Computed values

PBEsol predicts that ordered W0.5Mo0.5N in No. 194 (remark: without LO-TO splitting) has a highest optical phonon frequency at Γ of 586 cm^-1.
revPBE gives TaWMo2P4 in No. 25 (-1.6% (001) biaxial strain) an electronic DOS in a window of about ±0.2 eV centered on the Fermi energy of 0.378 states/eV per atom.